Pt3Ni7 (space group Pmm2), (110) surface, 8.4 Å film | N12 | net magnetic moment 0.6 μB per atom
monoclinic VBaAs$_{2}$O$_{8}$ (space group C2/m) | GGA-PBEsol | net magnetic moment 0.1 μB per atom